Compound & Symmetry & Case & Theory & Remark & Result \\
\hline
zinc-blende GaAs & F-43m & O on As's site, net spin 1 μB at charge 0 and 0 μB at charge -1 & r2SCAN & one charge is never the lowest (negative U); one vibration describes it poorly; such barriers missed their lab check, and real ones can be far lower & classical e⁻ capture barrier (CCD curve crossing, q_initial = 0) 0.16 eV \\
CH2C(O)O + O → CHC(O)O + OH reaction with all species adsorbed on Pt(111) & - & - & RPBE//rev-vdW-DF2 & not checked against measurements & ΔE_rxn (species adsorbed separately) -0.31 eV \\
the reaction Mo((CH3)3CN)2(N(CH3)2)2* → Mo((CH3)3CN)(N(CH3)2)2* + (CH3)3CN* on Mo/Si-terminated tetragonal MoSi2(110) & - & - & r2SCAN+rVV10//rev-vdW-DF2 & the same calculation in rev-vdW-DF2 missed its lab check & transition-state energy relative to the adsorbed reactant 0.45 eV; transition-state energy relative to the gas-phase reactant -2.85 eV \\
amorphous oxide of In and Ga in the atomic ratio 1:1 & - & O atom (neighbours In at 2.04 Å (which has 5 O), In at 2.06 Å (6 O), In at 2.10 Å (5 O); 2.69 Å from the defect) at an O vacancy (charge 0; the missing O was bonded to 3 In and 1 Ga; nearest metals In at 1.7 Å, Ga at 1.8 Å, In at 2.2 Å, In at 2.6 Å and Ga at 3.0 Å), 1 eV broadening, energy scale calibrated to ZnO's measured peak & r2SCAN with half a core hole & such values missed their lab check; a learned potential made the glass & O K-edge onset energy (σ = 0.25 Mb) 531.24 eV; intensity-weighted mean energy of the O K-edge absorption (528–548 eV) 538.83 eV; oxygen K-edge absorption peak energy (1st of 3 peaks) 534.1 eV; O K-edge absorption peak energy (2nd of 3 peaks) 538.8 eV; O K-edge XAS peak energy E_peak (3rd of 3) 545.9 eV \\
Si3H8_ad → SiH3SiH2_ad + SiH3_ad on Nb-precovered NbSi2(10-12) (Si-term., 16.9 Nb_ad/nm²) & - & 1.53 nm² cell & harmonic transition-state theory on optB88-vdW//rev-vdW-DF2 & the same calculation in rev-vdW-DF2 missed its lab check on clean surfaces' barriers; the surface itself rearranges; the layer rearranges into a lower form than its reference; an adsorbed state may be short-lived; the layer is metastable; only an estimate, as no saddle converged; may be too fast, as any rise to the separated fragments isn't counted; a reactant or product has no intact minimum & log10 of the reverse rate coefficient in s⁻¹ per surface site at 300 °C, for unit coverages of the reacting species -10.0 \\
AlN & - & Ge_Al-Sc_Al pair, in its lowest form at each charge & DD-r2SCAN & its two charges lie on unlike sites or axes; not checked against measurements & (+/-) charge transition level above the VBM 5.21 eV; pressure coefficient of the energy separation from the VBM up to the (+1/-1) level 22 meV/GPa; d(E_C − E_T)/dp, +1/-1 level 22 meV/GPa \\
polar orthorhombic HfO2 & Pca2_1 & Y_Hf-H_i pair, charge +1, spin 1/2, about C1 symmetry, nucleus: O with 2 Hf at 2.10 to 2.15 Å, 1 O at 2.36 Å and 1 Y at 2.39 Å, with the most spin & r2SCAN on HSE06 geometries & the electron may be partly the host's own & C_Q(¹⁷O) -9.06 MHz; ∫(ρ↑ − ρ↓) dV over the atom's Voronoi cell 0.553 electrons \\
OsSc3C4 & Immm & - & r2SCAN & not checked against measurements; the lattice has imaginary phonons at 295 K in one or more functionals & Sc-s fraction of the projected DOS at the Fermi energy 1 %; Sc p contribution to the projected density of states at the Fermi level 1 %; Sc-d fraction of the projected DOS at the Fermi energy 33 %; Os-s fraction of the projected DOS at the Fermi energy 1 %; Os p contribution to the projected density of states at the Fermi level 1 %; Os-d fraction of the projected DOS at the Fermi energy 26 % \\
layered perovskite Sr5Ti4O13 (Ruddlesden-Popper) with 2 La in place of Sr and 2 Al in place of Ti for every 2 formula units & - & lowest arrangement found, stress-free, space group P-1, the ideal Ruddlesden-Popper cell's axes a ≤ b, single domain at 0 K and fixed strain & LDA & the same calculation in r2SCAN+rVV10 missed its lab check & secant permittivity along b between ±1 MV/cm 58.8; electric-field-induced polarisation in the b direction under 1 MV/cm 5.12 μC/cm²; stored energy density U under an electric field of 1 MV/cm along b 2.53 J/cm³ \\
fluorine in-diffusion at W(110) & - & the most weakly bound atom of an adsorbed layer of 10.5 F atoms/nm² (6 per cell), with the others left on the surface, from its most stable site on the surface to that up to 2.15 Å deep & RPBE + harmonic transition-state theory on rescaled rev-vdW-DF2 geometries and vibrations & not checked against measurements; the saddle leads to a state with another adatom moved & log₁₀(k/s⁻¹) at 200 °C -44.0; log₁₀(k/s⁻¹) at 300 °C -34.2; log₁₀(k/s⁻¹) at 400 °C -27.2 \\
amorphous ZnSnO3 & - & reaction Zn-O + NH3 → Zn-NH2 + H-O of one molecule with one Zn-O bond, at one 1.92 Å bond picked for a low transition state, with the attacked Zn bonded to 4 O, and the leaving O to 2 Zn and 1 Sn at angles of 123° and 125° to the bond & r2SCAN+rVV10 & barely checked against measurements; a learned potential made the glass; other bonds change too; probably about 0.2 eV too low, to judge by coupled cluster on molecules; the search is unsure in glasses with a metal; includes the molecule's move from another atom, where it may react more easily; the attacked bond doesn't fully break & barrier to reaction from the molecule's energetically most favourable state beside the bond 0.72 eV \\
OH-covered a-SiO2 with 4.1 OH sites per nm² & - & reaction O-H* + O-Ge(OH)3* → (O)2Ge(OH)2* + H2O (condensation; following O-H* + GeCl4 → O-GeCl3* + HCl and then O-GeCl3* + H2O → O-GeCl2(OH)* + HCl and then O-GeCl2(OH)* + H2O → O-GeCl(OH)2* + HCl and then O-GeCl(OH)2* + H2O → O-Ge(OH)3* + HCl; the grafted Ge is bonded to one O of the surface), 1.45 nm² cell & HSE06-D3(BJ)//r2SCAN+rVV10 & one patch of a glass that a learned potential made & slab LUMO energy relative to vacuum after the reaction step (any gaseous product removed) -1.85 eV \\